DFT results

Crystal, System, Functional, Remark, Quadrupole coupling C_Q of ⁷¹Ga [MHz]
non-crystalline InGaZnO₄ formed by cooling at 3 kelvin per picosecond, "Ga atom (bonded to 4 O; 2.54 Å from the defect) at interstitial H (charge -1; as a hydroxyl; nearest metals Zn at 2.4 Å, Ga at 2.5 Å, In at 2.6 Å, In at 2.7 Å and Zn at 3.0 Å)", LAK on r2SCAN geometries, "such values missed their lab check; a learned potential made the glass; it may ionize in a larger cell; metals trap two of the electrons, and in HSE06 such forms are almost never as stable as charge +1; includes a lasting rearrangement of the glass", 20.2